Calculated properties

Calculations on Ga2MgPdSr (space group Imm2, orthorhombic) with DFT-r2SCAN yield an electric field gradient (EFG) V_zz at strontium nuclei of 4.31 ×10²¹ V/m², an EFG asymmetry (Sr) of 0.51, a modulus of the strontium nuclear quadrupole coupling e²Qq/h of 31.8 MHz, a highest nuclear quadrupole resonance frequency of strontium of 5.19 MHz, an electric field gradient (EFG) V_zz at magnesium nuclei of -0.46 ×10²¹ V/m² and an EFG asymmetry (Mg) of 0.83.
Calculations on Co2RhSi2Y (space group Imma, orthorhombic) with DFT-r2SCAN yield an electric field gradient (EFG) V_zz at yttrium nuclei of 5.35 ×10²¹ V/m², an EFG asymmetry (Y) of 0.07, an electric field gradient (EFG) V_zz at cobalt nuclei of 2.30 ×10²¹ V/m², an EFG asymmetry (Co) of 0.17, a modulus of the cobalt nuclear quadrupole coupling e²Qq/h of 23.4 MHz and a highest nuclear quadrupole resonance frequency of cobalt of 4.99 MHz.